DFT results

compound & space group & system & functional & remark & result \\
\hline
homogeneous gas-phase protolytic reaction between Ta(CH$_{3}$O)$_{2}$(NH$_{2}$)$_{3}$ and NH$_{3}$ producing Ta(CH$_{3}$O)(NH$_{2}$)$_{4}$ and CH$_{3}$OH & - & - & transition-state theory with Eckart tunneling on r2SCAN-D4//ωB97X-D3(BJ) & the same calculation in ωB97M-V missed its lab check on rates & log10 k$_{HPL}$ at 100 °C (k in cm³/molecule/s) -20.7; log10 k$_{HPL}$ at 200 °C (k in cm³/molecule/s) -19.1; log10 k$_{HPL}$ at 300 °C (k in cm³/molecule/s) -18.2; log10 k$_{HPL}$ at 400 °C (k in cm³/molecule/s) -17.5 \\
a-SiO$_{2}$ (4.1 F/nm²) & - & etch step (*O)SiF3 + HF(g) + NH3(g) → *OH + NH3(g) + SiF4(g) (HF breaking the last Si-O back bond, with NH3 as the proton's relay; once the site has reacted with 2 HF), at the Si atom initially coordinated to three F at 1.56, 1.57 and 1.57 Å and one O at 1.60 Å, breaking the 1.60 Å bond, 1.45 nm² supercell & r2SCAN+rVV10 & one patch of a glass that a learned potential made; one site of one small amorphous model; the surface is metastable, as it has a lower form & product O-H bond length (new bond) 0.97 angstrom \\
gas-phase dissociation NbCl5(OMe2)⁺ → NbCl5⁺ + Me2O & - & - & ωB97M-V//ωB97X-D3(BJ) & not checked against measurements & dissociation energy D_0 1.44 eV \\
clean monoclinic HfO$_{2}$(-111) surface & - & etch step *HfBr + HBr(g) → *HfBr-Br + H (on 1 O), where Br is shared with Hf (HBr splitting its H-Br bond; once the site has reacted with 1 HBr), A = 1.31 nm² per surface cell & r2SCAN+rVV10 & - & ZPE correction to the adsorption energy before reaction 0.03 eV \\
rutile TiO2 & P42/mnm & Pt on Ti's site, charge -1, spin 1/2, about D2h symmetry, nucleus: Ti with 6 O at 1.88 to 1.99 Å, 3.58 Å from the atom with the most spin, mean of 4 alike & DD-PBE0 on HSE06 geometries & hardly checked against measurements for such a metal; the orbital term is left out, and may be large & axial component of the ⁴⁷Ti hyperfine tensor, (A∥ − a$_{iso}$)/2 1.64 MHz \\
rock-salt CaO supercell with 4 of its 16 Ca atoms replaced by Zn & - & single SQS, zero stress, space group P1 & DD-PBE0 on r2SCAN+rVV10 geometries & not checked against measurements; functionals give different space groups & calculated electronic band gap 5.29 eV \\
N$_{2}$O* → NO* + N* on Ir(111) precovered with 2.9 CH$_{2}$CHCH$_{2}$/nm² & - & lateral cell area: 1.03 nm² & r2SCAN+rVV10//rev-vdW-DF2 & the same calculation in rev-vdW-DF2 missed its lab check on clean surfaces' barriers; the barrier may be far too high, as the path may not begin at the reactant's lowest pose & activation energy from the adsorbed reactant 0.77 eV; reverse activation barrier from the separately adsorbed products 1.95 eV; apparent activation energy relative to the gas-phase reactant -0.45 eV; ΔE$_{a}$,app (covered − clean), with gas-phase reference states -0.09 eV \\
alpha-Al$_{2}$O$_{3}$ & - & interstitial Pt, net spin moment: 1 μB for charge +3, 0 μB for charge +2 & HISS & the same atoms are lower as another defect; such values missed their lab check & luminescence band width at 0 K for capture of an electron by the defect with charge +3 0.81 eV; photoluminescence linewidth at 0 K for recombination of a valence-band hole with the defect in charge state +2 0.74 eV \\
amorphous phase of WO$_{3}$ & - & one He atom, at one supercell's bottleneck, with a closest He–O contact of 4.14 Å and its centre 4.13 Å from the nearest atom of the empty host & PBE0-D3(BJ) on r2SCAN+rVV10 geometries & not checked against measurements; a learned potential made the glass; its cells are open ones, with large voids; the barrier is only a lower bound for its path; a lower path may be missing; the top is approximate, as no saddle converged & permeation barrier (highest point on the lowest-barrier path through the glass, relative to the free gas) -0.01 eV; diffusion barrier (highest point on the lowest-barrier path through the glass, relative to the lowest-energy site) 0.03 eV \\
intermediate species in Sn–O bond rupture via HCl attack on SnF$_{3}$-OSn(OH)$_{3}$ (a molecular model of SnO$_{2}$) in aqueous medium & - & 3 further explicit waters, etchant at 1 mol/L, its parts already together, a path on which the metal first binds the new group; at this point: with the bond whole and a new group other than water on the metal & B3LYP-D4/C-PCM & - & Sn-O bond distance (bond to the leaving group) 2.111 angstrom; new Sn–Cl bond length 2.395 angstrom; entering group–reaction centre–leaving group bond angle 92 ° \\
a-InGaZnO$_{4}$ cooled at a rate of 3 × 10¹² K/s & - & Ga atom (with a share of the trapped electrons; neighbours O at 1.89, 1.95 and 1.95 Å; nearest metal In at 2.66 Å; 1.56 Å from the defect) at an O vacancy holding one H (charge -1; as H on metal; the missing O was bonded to 1 In, 1 Ga and 1 Zn; nearest metals Ga at 1.6 Å, In at 1.9 Å, Zn at 1.9 Å, Ga at 3.2 Å and In at 3.5 Å) & LAK ΔSCF on r2SCAN geometries & not checked against measurements; a learned potential made the glass; metals trap two of the electrons, and in HSE06 such forms are almost never as stable as charge +1; includes a lasting rearrangement of the glass; without the cell's charged background, about 0.2 eV higher per unit of positive charge & ΔBE(Ga 2p) relative to the Ga mean in the defect-free film -0.17 eV \\
outward diffusion of C at the Si/Ti-terminated TiSi(210) surface & - & axes b < c < a, 1.0 C atoms/nm², from its most stable site up to 2.15 Å deep to that on the surface & rev-vdW-DF2 + harmonic transition-state theory & not checked against measurements; a host atom moved far off its site & common logarithm of the first-order rate constant (s⁻¹) at 200 °C 2.3; common logarithm of the first-order rate constant (s⁻¹) at 300 °C 4.1; common logarithm of the first-order rate constant (s⁻¹) at 400 °C 5.3 \\
4H-SiC(0001), with one OH on each top Si atom & - & ordered monolayer of the aminosilane C15H35NOSi (O-H* + R-SiMe2(NMe2) → O-SiMe2R* + HNMe2, R = 11-hydroxyundecyl), 2.04 molecules per nm², 1 per cell & r2SCAN+rVV10 on rev-vdW-DF2 geometries & this kind of calculation missed its lab check; on the hexagonally stacked one of this polytype's two terraces; such changes were mostly too negative; the uncoated slab has two close forms, which differ in work function; the reference surface relaxed to a lower form & ΔWF upon coating (vacuum-level offset, band bending not included) 0.18 eV \\
H$_{2}$O$_{2}$ + SiCl(OH)$_{2}$(NHSiH$_{3}$) → SiH$_{3}$(NH$_{2}$) + SiCl(OH)$_{2}$(OOH) (in water) & - & undissociated solutes at 1 mol L⁻¹ in pure water, no explicit solvent molecules & LC-ωPBE-D3(BJ)/SMD//B3LYP-D4 & checked against only a few measurements & Gibbs free energy of reaction at 25 °C 1.4 kJ mol⁻¹ \\
amorphous indium zinc oxide with an atomic In:Zn ratio of 5:1 & - & In atom (bonded to 5 O and 1 H; to 6 O without the defect; 1.90 Å from the defect) at an O vacancy holding one H (charge +1; as H on metal; the missing O was bonded to 2 In and 1 Zn; nearest metals Zn at 1.9 Å, In at 2.2 Å, In at 2.6 Å, Zn at 2.7 Å and In at 3.3 Å) & LAK on r2SCAN geometries & such values missed their lab check, which had only other elements; a learned potential made the glass; includes a lasting rearrangement of the glass & C_Q (e²qQ/h) of ¹¹⁵In -186 MHz \\
SnCu$_{3}$ & Pmmn, orthorhombic & cleavage fracture on (010) planes, D0a structure, axes b < c < a, cleaved between planes 2.14 Å apart, mixed Cu/Sn termination on both surfaces & r²SCAN & - & traction at a rigid opening displacement of 0.15 Å 9.88 GPa; traction at a rigid opening displacement of 0.3 Å 15.1 GPa; traction at a rigid opening displacement of 0.45 Å 16.8 GPa; traction at a rigid opening displacement of 0.53 Å 17.0 GPa; traction at a rigid opening displacement of 0.6 Å 16.8 GPa; traction at a rigid opening displacement of 0.8 Å 15.0 GPa \\